| compound | space group | case | method | remark | result |
|---|---|---|---|---|---|
| VCa3N3 | Cmcm | Cr_V, 1 in every 4 substituted | DFT-LDA | doubtful | computed largest energy gap near the Fermi level 0.311 eV |
| IOF3 | P212121 | Sn_I, 12.5% Sn substitution | TASK | - | net spin magnetization integrated over the cell 1 μB; maximum site-projected spin moment 0.230 μB |
| Ti2Pt2InSb | I-42d | - | r²SCAN | - | heat of formation -0.9 eV atom⁻¹ |
| Au4Si | C2221 | (100) surface, 11.7 Å thin film | GGA-PBEsol | - | γ_surf 1.2 J/m² |